Calculated properties

formula, symmetry, functional, remark, formation energy per atom [eV per atom]
LiScZrCoCu2Al3, Pm, LDA, doubtful: it includes the strain energy of another functional's geometry, -0.3
AgAu3Sr2, Fmmm, PET-OMat-S (machine-learned potential), -, -0.7
HgCd4S3Te2, Cm, PET-OMat-S (machine-learned potential), -, -0.5
BiPt16Sb, C2/m, PBEsol, -, 0.0